First-principles data

compound  case  functional  remark  log10 of the ratio of the uptake rate on W(110) to that on Si₃N₄ at 150 °C
bare W(110) surface versus an amorphous Si₃N₄ surface with 4.3 NH₂ per nm² and 4.3 NH per nm²  initial uptake of tetrakis(dimethylamido)hafnium after the inhibitor trimethoxy(propyl)silane (100 Pa; a full layer wherever it stays), gas-phase precursor at a pressure of 10 Pa  transition-state theory on optB88-vdW//r2SCAN+rVV10 (no better than guessing on published processes)  r2SCAN+rVV10 missed its lab check on sticking probabilities; first steps on ideal surfaces, not a film's selectivity; one patch of a glass that a learned potential made; the slab has a lower form; this approach missed its lab check on selectivity  -14.5